Simulation summary

Compound & Case & Functional & Remark & N$_{contacts}$/A for Al(film)–Mo(electrode) [per nm²] & d$_{min}$(Al_film–Mo_electrode) [Å] & Mean separation of film Al and electrode Mo atoms in contact across the interface [Å] & N$_{contacts}$/A for Sc(film)–Mo(electrode) [per nm²] & d$_{min}$(Sc_film–Mo_electrode) [Å] & Mean separation of film Sc and electrode Mo atoms in contact across the interface [Å] \\
\hline
a shorted capacitor of wurtzite Al0.67Sc0.33N (0001) between Mo(110) electrodes & 8 cation planes thick, ordered alloy with zigzag chains of the rarer cation, bcc Mo strained to fit the film, single domain, with Mg in place of all the outermost cations at its top interface, polarized away from the top interface, at the interface that the polarization points toward & r²SCAN+rVV10 & not checked against measurements & 19.3 & 2.76 & 2.98 & 15.7 & 2.77 & 3.43 \\